Simulation summary

harmonic transition-state theory on r²SCAN+rVV10//rev-vdW-DF2 gives the reaction Ru(C6H6)(chd)* + O* → Ru(cyclo[CH2CHCHCHCHCH])(C6H6)* + OH* on Ru(10-11) (chd: 1,3-cyclohexadiene) (remark: the same calculation in rev-vdW-DF2 missed its lab check on barriers) a log10 of the site-normalized forward rate constant in s⁻¹ at unit coverages, 200 °C of -9.1, a log10 of the site-normalized forward rate constant in s⁻¹ at unit coverages, 300 °C of -5.1 and a log10 of the site-normalized forward rate constant in s⁻¹ at unit coverages, 400 °C of -2.3.
harmonic transition-state theory on RPBE//rev-vdW-DF2 gives SiH₄* → SiH₃* + H* on Mo(110) already carrying 2.7 × 10¹⁴ N(CH₃)₂/cm² (supercell area of 1.12 nm²) (remark: an adsorbed state may be short-lived; it may split as it lands) a log10(k_f/s⁻¹) at 200 °C of 12.8, a log10(k_f/s⁻¹) at 300 °C of 12.8 and a log10(k_f/s⁻¹) at 400 °C of 12.8.
harmonic transition-state theory on r²SCAN+rVV10//rev-vdW-DF2 gives the reaction SiH* → H* + Si* on Pt(111) (remark: the same calculation in rev-vdW-DF2 missed its lab check on barriers) a log10(k_f/s⁻¹) at 200 °C of 4.4, a log10(k_f/s⁻¹) at 300 °C of 6.0, a log10(k_f/s⁻¹) at 400 °C of 7.0 and a log10 of the reverse rate coefficient in s⁻¹ per surface site at 300 °C, for unit coverages of the reacting species of 5.5.
harmonic transition-state theory on optB88-vdW//rev-vdW-DF2 gives the reaction Mo((CH3)3CN)2(N(CH3)2)2* → Mo((CH3)3CN)(N(CH3)2)2* + (CH3)3CN* on Si-terminated tetragonal MoSi2(112) precovered with 4.8 H per nm² (supercell area of 1.65 nm²) (remark: the same calculation in rev-vdW-DF2 missed its lab check on clean surfaces' barriers; may be too fast, as any rise to the separated fragments isn't counted) a log10(k_f/s⁻¹) at 200 °C of -4.9, a log10(k_f/s⁻¹) at 300 °C of -1.8, a log10(k_f/s⁻¹) at 400 °C of 0.3 and a log10 of the reactive sticking coefficient at 300 °C, neglecting site blocking by the layer of -0.6.